Calculated properties

[rev-vdW-DF2] α-cristobalite SiO2(101) surface with 4.9 single silanol groups per nm², band of the C-C stretch of CH bonded to two C and Ru (mixed with the bend of CH bonded to two C and Ru; the higher in wavenumber of 2 such; one mode per cell) at the reacting site after the step O-H* + Ru(EtCp)(dmpd) → O-Ru(EtCp)* + Hdmpd (dmpd = 2,4-dimethylpentadienyl), cell area 1.6 nm² (remark: not checked against measurements; the product may have lower forms): per-cell infrared absorption intensity for light polarized normal to the surface = 1.1 km/mol
[PBEsol] clean, 2×1-reconstructed (001) face of silicon, band of the symmetric Si-Cl stretch of Cl bonded to Si (mixed with the motion of the slab's own bonds; Si-Si stretch of Si bonded to three Cl and Si; one mode per cell) at the reacting site after the step SiHCl3(g) → SiCl3* + H* (at the two atoms of one dimer (bare Si and bare Si)), cell area 2.4 nm² (remark: not checked against measurements; the product may have lower forms; less sure, as it couples to atoms that were held; rough, from few k-points): IR intensity per cell summed over both in-plane directions = 12 km/mol
[r²SCAN+rVV10] Ge(100)-(2×1), with one H on each dimer atom, band of the rock of CH3 bonded to N (the highest in wavenumber of 3 such; one mode per cell) at the reacting site after the step Ge-H* + SiMe3(NMe2) → Ge-NMe2* + SiHMe3, 1.3 nm² cell (remark: not checked against measurements; this method's intensities are noisy on Si and Ge, and weak ones by twofold or more; the product may have lower forms): per-cell infrared absorption intensity for light polarized normal to the surface = 0.9 km/mol
[rev-vdW-DF2] hydroxylated α-Al2O3(0001) (15.3 bridging OH/nm²), band of the O-H stretch of hydrogen-bonded OH bonded to two Al (one mode per cell) at the reacting site before the step O-H* + SiMe3(NMe2) → O-SiMe3* + HNMe2, cell area 1.4 nm² (remark: not checked against measurements): per-cell infrared absorption intensity for light polarized normal to the surface = 0.2 km/mol
[rev-vdW-DF2] bare copper (111) substrate, band of the N-H stretch of NH bonded to C and two Cu (one mode per cell) at the reacting site after the step aniline → NHPh* + H* (aniline dissociates at a bond to H), cell area 0.9 nm² (remark: not checked against measurements; the product may have lower forms): per-cell infrared absorption intensity for light polarized normal to the surface = 0.8 km/mol
[r²SCAN+rVV10] hydroxylated (-111) surface of monoclinic HfO2 with 2.3 terminal OH/nm² and 2.3 bridging OH/nm², band of the bend of OH bonded to two Hf (the higher in wavenumber of 2 such; one mode per cell) at the reacting site before the step O-H* + SiMe3Cl → O-SiMe3* + HCl, cell area 1.3 nm² (remark: not checked against measurements): per-cell infrared absorption intensity for light polarized normal to the surface = 0.4 km/mol
[r²SCAN+rVV10] ZnO(10-10) (wurtzite, hydroxylated, terminal OH 3.0/nm², bridging OH 3.0/nm², H2O 3.0/nm²), band of the O-H stretch of OH bonded to Zn (4 modes per cell), cell area 1.3 nm² (remark: not checked against measurements): per-cell infrared absorption intensity for light polarized normal to the surface = 44 km/mol
[PBEsol] β-Si3N4(0001) with 6.0 F and 6.0 NH per nm², band of the antisymmetric Si-N stretch of NH bonded to two Si (mixed with the bend of NH bonded to two Si; motion of the slab's own bonds; 9 modes per cell), 1.5 nm² cell (remark: not checked against measurements): per-cell infrared absorption intensity for light polarized normal to the surface = 13 km/mol
[PBEsol] AlN(10-10) slab with a single H adsorbed on every top-layer N and a single NH2 on every top-layer Al, band of the Mo-O stretch of O bonded to Mo (mixed with the bend of NH bonded to Al and Mo; the higher in wavenumber of 2 such; one mode per cell) at the reacting site after the step N-H* + MoO2Cl2 → N-MoO2Cl* + HCl, cell area 0.9 nm² (remark: not checked against measurements; the product may have lower forms; rough, from few k-points): IR intensity per cell summed over both in-plane directions = 71 km/mol
[rev-vdW-DF2] bare ruthenium (0001) substrate, band of the in-plane vibration of H bonded to three Ru (the higher in wavenumber of 2 such; one mode per cell) at the reacting site after the step EtSH → SEt* + H* (EtSH dissociates at a bond to H), cell area 1.0 nm² (remark: not checked against measurements; the product may have lower forms): per-cell infrared absorption intensity for light polarized normal to the surface = 0.5 km/mol
[PBEsol] Si0.5Ge0.5(100)-(2×1):H (one H bonded to each dimer atom), band of the Si-H stretch of SiH bonded to Ge and two Si (mixed with the Si-H stretch of SiH bonded to two Ge and Si; one mode per cell), cell area 1.2 nm² (remark: not checked against measurements; one random arrangement of the alloy; rough, from few k-points): IR intensity per cell summed over both in-plane directions = 35 km/mol
[r²SCAN+rVV10] GaN(0001) with Ga on-top site coverages θ(OH) = 0.75 and θ(H2O) = 0.25, band of the Ga-O stretch of OH bonded to Ga (mixed with the torsion of OH bonded to Ga; motion of the slab's own bonds; 10 modes per cell), cell area 1.0 nm² (remark: not checked against measurements; the slab has an unscreened polarization field): per-cell infrared absorption intensity for light polarized normal to the surface = 110 km/mol